DFT results

Compound; Symmetry; System; Theory; Result
In1 Ti2; P63/mmc; -; mTASK; DOS within ~0.2 eV of EF 0.885 states/eV per atom
Ag2 Mg6 Pt1; P-3m1; -; WC; DOS within ~0.2 eV of EF 0.288 states/eV per atom
V4Ru4Ni5; I4/m; (100) surface, 9.2 Å film; HISS; DOS within ~0.2 eV of EF 0.456 states/eV per atom
Hf1 S2 Se2 V1; C2/m; -; r2SCAN+SOC; "DOS within ~0.2 eV of EF 0.338 states/eV per atom; maximum site-projected spin moment 1.425 μ_B; magnitude of the largest atomic orbital magnetic moment 0.021 μ_B"
Ag1 Ru2 Y4; -; (0001)-oriented film, roughly 8 angstroms thick, using the ordered phase's crystallographic axes; PBEsol; DOS within ~0.2 eV of EF 0.567 states/eV per atom
Nb1 Ni3; P63/mmc; (0001) facet, 8.5 Å thick film; MS-PBEl; DOS within ~0.2 eV of EF 0.683 states/eV per atom
La2AsSb; P4/mmm; -; PBEsol+D3(BJ); DOS within ~0.2 eV of EF 0.112 states/eV per atom
Nb1 Pd6 Pt2; C2/m; (100) facet, 11.1 Å thick film; HSE06; DOS within ~0.2 eV of EF 0.527 states/eV per atom